Calculated properties

formula & symmetry & case & theory & remark & result \\
\hline
gaseous BCl2(Me-amd)⁺ & - & doublet, cation of: dichloro(N,N'-dimethylacetamidinato)borane & ωB97X-D3(BJ) & - & charge on the B atom from Hirshfeld population analysis (HPA) 0.14 e; charge on each chlorine atom by Hirshfeld partitioning -0.07 e; Hirshfeld charge on the N,N'-dimethylacetamidinato ligand 1.00 e; Hirshfeld spin density on B 0.02; per-atom Cl Hirshfeld spin population 0.02; Hirshfeld spin population on the N,N'-dimethylacetamidinato ligand 0.95 \\
gaseous AlMe2(NSi2H6) & - & name: (disilylamido)dimethylaluminium & ωB97M-V//ωB97X-D3(BJ) & - & N 2p AO contribution to the ionized MO (vertical ionization) 65 %; H 1s AO contribution to the ionized MO (vertical ionization) 27 %; root-mean-square radius of the orbital emptied on vertical ionisation 1.8 angstrom \\
pristine W(110) & - & ordered monolayer of the phosphonic acid C11H25O4P (R-PO(OH)2 → RPO3H* + ½ H2, R = 11-hydroxyundecyl), 4.04 × 10¹⁴ molecules/cm², 2 per cell & rev-vdW-DF2 & this kind of calculation missed its lab check; such tilts were far too large & average angle between the molecular tails and the surface normal 42.5 degrees \\
adlayer of Cp on Si-terminated ZrSi2(021) (axes c < a < b) & - & surface cell area 1.53 nm² & rev-vdW-DF2 & not checked against measurements & adlayer formation energy per adsorbate at 0.7/nm², with gaseous CH4 and H2 as reference states 5.03 eV; adlayer formation energy per adsorbate at 1.3/nm², with gaseous CH4 and H2 as reference states 5.04 eV; adlayer formation energy per adsorbate at 2.0/nm², with gaseous CH4 and H2 as reference states 5.15 eV; adlayer formation energy per adsorbate at 2.6/nm², with gaseous CH4 and H2 as reference states 5.32 eV; adlayer formation energy per adsorbate at 3.3/nm², with gaseous CH4 and H2 as reference states 5.47 eV; adlayer formation energy per adsorbate at 3.9/nm², with gaseous CH4 and H2 as reference states 5.54 eV \\
free-standing (100) film of 3 cation layers cut from body-centred tetragonal (P42/mnm) ZnO & - & indexed with a = 5.5 Å, b = 5.5 Å, c = 3.3 Å, no adsorbates & r2SCAN on r2SCAN+rVV10 geometries & not checked against measurements & surface energy σ (mean of both faces) 0.76 J m-2; energy relative to bulk wurtzite (P63mc) 348.4 meV per cation; energy of the crystal that it was cut from relative to the bulk wurtzite (P63mc) phase 65.5 meV per cation; magnitude of the vacuum-level step across the film 0.00 eV \\
non-crystalline In–Ga–Zn oxide with [In]:[Ga]:[Zn] = 2:1:2 & - & H atom (of a hydroxyl; nearest O at 1.008 and 1.57 Å; its O has Ga at 1.90 Å (which has 4 O), Zn at 2.06 Å (4 O), Zn at 2.24 Å (5 O)) at interstitial H (charge -1; as a hydroxyl; nearest metals Zn at 2.3 Å, Ga at 2.5 Å, Ga at 2.5 Å, Zn at 2.6 Å and Zn at 2.8 Å) & LAK on r2SCAN geometries & such values missed their lab check, which had only other elements; a learned potential made the glass; metals trap two of the electrons, and in HSE06 such forms are almost never as stable as charge +1 & ²H quadrupolar coupling constant (C_Q) 0.170 MHz; electric field gradient asymmetry parameter 0.10 \\
HfCl4 adsorbed on a bare InP(110) slab & - & not dissociated, surface concentration 0.68E14 cm-2 & RPA@PBEsol//r2SCAN+rVV10 & not checked against measurements & electronic adsorption energy ΔE_ads, exothermic negative -1.30 eV \\
2H-molybdenum diselenide & - & Nb_Mo & DD-RSH-CAM & this method missed its lab check & highest stable charge q 0.00 e; lowest stable charge state q -1 e \\
thermal ALD of TiSi2 on Si-terminated C49-TiSi2(021) (axes a < c < b) from Ti(N(CH3)2)4, then Si2Cl6, then H2 & - & doses: 10 Pa for 2 s then 100 Pa for 10 s then 100 Pa for 10 s, with 5 s purges & a mean-field microkinetic model on RPBE//rev-vdW-DF2 (worse than guessing on published processes) & this model missed its lab check; the model has no sink for the precursor's carbon, so any that stays limits growth; no growth of TiSi2; that may be false, as this functional puts deposition too far uphill & net growth per cycle of silicon at a deposition temperature of 400 °C 0.00 atoms/nm²; net growth per cycle of titanium at a deposition temperature of 400 °C 0.00 atoms/nm² \\
2H-tungsten diselenide & P6_3/mmc, hexagonal & H_i, 2H polytype, at the measured lattice, charge +1, D3h symmetry, local vibrational mode: the highest of 2, 2-fold degenerate & DFT (r2SCAN) & - & fractional contribution of the defect's hydrogen atom to the kinetic energy of the mode 1 \\
α-alumina & - & Sb_Al, uncharged defects, mean over crystal directions & PBEsol (partly with r2SCAN force constants) + T-matrix and Boltzmann transport & the same calculation in r2SCAN missed its lab check; may not be converged in the phonon mesh & κL at 300 K with 1 × 10¹⁷ defects/cm³ 36.4 W/(m·K); lattice component of the thermal conductivity at 300 K with 1 × 10¹⁸ defects per cm³ 36.1 W/(m·K); lattice thermal conductivity at 300 K for a defect concentration of 1 × 10¹⁹ cm⁻³ 33.9 W/(m·K); κL at 300 K with 1 × 10²⁰ defects/cm³ 25.0 W/(m·K); lattice part of the thermal conductivity at 300 K with 1 × 10²¹ defects per cm³ 11.4 W/(m·K) \\
cyclo[CCCH2CH2CCCH2CH]* → cyclo[CCCH2CHCCCHCH2]* + H* on Rh(211) & - & - & optB88-vdW//rev-vdW-DF2 & not checked against measurements & ΔEr (each adsorbed species calculated separately) -0.02 eV \\
e + SnCl3(OSiH3) → Cl + SnCl2(OSiH3)+ + 2e (dissociative ionization, gas phase) & - & - & r2SCAN-D4//ωB97X-D3(BJ) & not checked against measurements & thermochemical reaction threshold ΔE(0 K) 12.03 eV \\
an isolated pair of neutral Mo and Ta atoms & - & lowest electronic state found, spin-unrestricted & scalar-relativistic r2SCAN & - & net unpaired electron count at an internuclear distance of 1.4 Å 1; net unpaired electron count at an internuclear distance of 1.5 Å 1; net unpaired electron count at an internuclear distance of 1.6 Å 1; net unpaired electron count at an internuclear distance of 1.8 Å 1 \\
β-Ga2O3 & C2/m & S on O's site, threefold (two octahedral Ga neighbors) O site, neutral, 1e20 defects/cm³, averaged over directions & PBEsol (partly with r2SCAN force constants) + T-matrix and Boltzmann transport & the same calculation in r2SCAN missed its lab check & LTC at 300 K with the defect modelled solely by its mass difference ΔM 16.8 W/(m·K); κL (300 K, defect IFC perturbation only) 15.9 W/(m·K) \\
monoclinic hafnium oxide & - & (Si_Hf–O_i) defect complex, charge -1, spin 1/2, about C1 symmetry, nucleus: O with 1 Si at 1.63 Å and 1 Hf at 2.23 Å, part of the defect, 1.98 Å from the atom with the most spin & hybrid DFT (HSE06) & this charge is never the stable one & ¹⁷O isotropic hyperfine coupling constant -92.5 MHz; anisotropic part b of the ¹⁷O hyperfine interaction (A∥ = a_iso + 2b) -79.0 MHz; ¹⁷O quadrupole coupling constant -6.53 MHz; asymmetry parameter η 0.71; spin density integrated over the atom's Voronoi cell 0.464 electrons; s-projected spin magnetization within the atom's PAW sphere 0.014 electrons \\
reaction of [VO2(OH)2]⁻ with C4H6O6 in water to give [VO2(C4H4O6)(H2O)]⁻ and H2O & - & ligand, in any protonation state: L-tartrate & ωB97M-V/SMD//B3LYP-D4 with 12 explicit outer waters plus a DLPNO-CCSD(T) correction found without them & not checked against measurements, and ωB97M-V/SMD's mean absolute error on binding constants is 1.8 log units; a large T1 diagnostic & log K value for the reaction at 25 °C 7.4 \\
gaseous MgEt(NH2) & - & name: amido(ethyl)magnesium & ωB97X-D3(BJ) & - & centre-to-ligand Mg–C distance 2.091 angstrom; magnesium–nitrogen distance 1.897 angstrom; C–Mg–N valence angle 180 degrees \\
a-Si3N4 with 4.3 NH2/nm² and 4.3 NH/nm² & - & reaction [C4H10N]H* + RuO4 → [C4H10N]ORuO2(OH)* at a full inhibitor layer of butylamine (bound by BuNH2 → C4H11N*; 1.7 per nm²), less one molecule per cell,, 1.16 nm² supercell & r2SCAN+rVV10 & an unconfirmed saddle; one patch of a glass that a learned potential made; the slab has a lower form & QTAIM charge of the reacting C atom at the transition state -0.07 e; QTAIM charge of the reacting H atom at the transition state 0.39 e \\
Cu2O(100) with 5.6 bridging OH/nm² (model of native copper oxide) & - & tricarbonyl(cycloheptatriene)molybdenum adsorbed, 1.43 nm² supercell & r2SCAN+rVV10 & - & shortest distance from the molecule's O to the surface's H 2.00 angstrom; Bader charge of the adsorbate -0.02 e \\
Cl substituting for Cu at the coincidence interface of Al-terminated θ-CuAl2(001) with TiN(001) & - & one solute atom per 0.72 nm², matched at 1:4 surface cells, rotated by 0°, TiN strained by 0.3% and 0.3% & RPBE & not checked against measurements; an idealized interface, with no sites tried inside the TiN; the solute relaxes over 1 Å off that site & solute segregation energy to the energetically preferred site from a substitutional site in bulk CuAl2 (negative if bound) -1.03 eV \\
bare Pt(111) surface & - & reaction MoO2Cl2 → MoOCl2* + O* (dissociative adsorption), 1.07 nm² surface cell & r2SCAN+rVV10 & its electronic state is in doubt; other bonds change too & R(Mo-O) in the transition-state geometry, bond broken 2.51 angstrom; lower bound on ν‡ (imaginary mode, absolute value) 85 cm^-1 \\
gas-phase dissociation Mo(CO)2(CNMe) → Mo(CO)(CNMe) + CO & - & CNMe: methyl isocyanide & r2SCAN-D4//ωB97X-D3(BJ) & not checked against measurements; a ground state's spin is unsure & 0 K bond dissociation energy 2.73 eV \\
NiSi & Pnma & free-standing 0.84 nm thick (001) film, 12 atomic layers, both faces Si-terminated and cut 0.59 Å above the next Ni layer, with 5.9 O atoms/nm² adsorbed in an ordered layer on the top face & RPBE on rescaled r2SCAN geometries & not checked against measurements & energy of adsorption per oxygen atom from 1/2 O2, negative when bound, neglecting zero-point vibrations -2.65 eV \\